When Zr3NiRu2 (P4/mmm) is calculated with r²SCAN (remark: metallic, and in good metals electrons carry most of the heat), the bulk modulus divided by modulus of rigidity is 2.37, the v_l is 5.56 km/s, the speed of sound (transverse waves) is 2.89 km/s, the average sound velocity is 3.23 km/s, the Debye temperature θ_D is 374 K and the glass limit of κ_lat is 0.95 W m-1 K-1. When Sc9Mg5Ni4 (P4/mmm) is calculated with r²SCAN, the V/N is 20.1 Å3/atom.